When a sheet of S4SnZr (P2/m) (2 ML) is calculated with PBE+D3(BJ), the nearest-neighbor distance averaged over all atoms is 2.557 Å, the thickness excluding van der Waals radii is 8.743 Å and the mean layer spacing is 5.790 Å.

We ran DFT (PBE) on an AgCo(11-20) slab (R-3m) (6.7-Å-thick slab) and found that its work function φ is 4.02 eV.

When orthorhombic caesium lead bromide is calculated with DFT (PBEsol), the a is 9.690 Å, the unit cell dimension b is 4.545 Å, the cell parameter along the c axis is 16.67 Å, the calculated density is 5.245 g cm⁻³, the nearest-neighbor distance averaged over all atoms is 3.085 Å and the ⟨dNN⟩ for Br is 2.979 Å. As measured, it has a = 5.874 Å (perovskite, on the paper's own axes) and a density of 4.87 g/cm³ (orthorhombic, 300 K).

When Sc substituting for Ti (next to 4 Mo, 6 Si and 2 Ti) in Ti2WMoSi4 (Pmm2) (1 in 8) is calculated with DFT (r2SCAN), the electronic DOS in a window of about ±0.4 eV centered on the Fermi energy is 0.418 states/eV per atom.

We ran DFT (r2SCAN) on LiNaNb2O6 (R3) and found that its atomic volume is 11.4 Å3/atom.

We ran MACE-MPA-0 (machine-learned potential) on GaInSc4 (P-6m2) (remark: without LO-TO splitting) and found that its maximum zone-center phonon frequency (no LO-TO splitting) is 236 cm⁻¹.

We ran DFT (PBE) on a MoRu(11-20) slab (P-6m2) (9.6-Å-thick slab) and found that its electronic DOS in a window of about ±0.2 eV centered on the Fermi energy is 1.023 states/eV per atom.

When normal spinel magnesium indate is calculated with MACE-MPA-0+D3(BJ) (machine-learned potential), the atomic volume is 12.9 Å3/atom.

When the (100) surface of TiSi (Cmmm) (5.5 Å film) is calculated with SevenNet-l3i5 (machine-learned potential), the surface energy γ is 1.38 J/m2.

When Na3Cl2I (P-3m1) is calculated with PET-OMAD-S+D3(BJ) (machine-learned potential), the B0 is 26 GPa.

We ran vdW-DF-C09 on TaNbTiVSe8 (P-1) (remark: doubtful: it includes the strain energy of another functional's geometry) and found that its heat of formation is -0.75 eV per atom.

When Ge at the Sn position (site 2 of 2) in Ag5NiSn2 (Pmm2) (doped with 25% germanium) is calculated with PW91, the electronic DOS in a window of about ±0.4 eV centered on the Fermi energy is 0.359 states/eV per atom.

We ran DFT (PBEsol) on a neutral Te monovacancy (site 1 of 2) in Hg3SeTe2 (P3m1) (24 atoms per supercell, pure elements as reference) and found that its ΔEf is 1.75 eV.

When the (100) surface of MoP2 (Cmc21) (9.4 Å film) is calculated with DFT (PBEsol), the surface energy γ is 2.56 J/m2.

We ran DFT (PBEsol) on the (010) surface of CoWP (Pnma) (7.4 Å film) and found that its electronic DOS in a window of about ±0.2 eV centered on the Fermi energy is 0.931 states/eV per atom.

We ran PW91 on As at the P position in cristobalite-type boron orthophosphate (I-4) (1 of 5 replaced) (remark: doubtful: it includes the strain energy of another functional's geometry) and found that its substitution energy is 4.28 eV.